First-principles data

According to DFT-LDA, rutile TiO2 ((100) film at +1% biaxial strain, space group Pnnm, the ideal rutile cell's axes, single domain at 0 K and fixed strain) (remark: the same calculation in r2SCAN+rVV10 missed its lab check; functionals disagree on whether it's polar; undoped rutile TiO2 comes out much too soft) has a cross-plane relative permittivity εr from the D–E chord between ±1 MV/cm of 189, a field-induced polarization perpendicular to the film at 1 MV/cm of 16.60 μC/cm² and an out-of-plane energy storage density at 1 MV/cm of 7.68 J/cm³.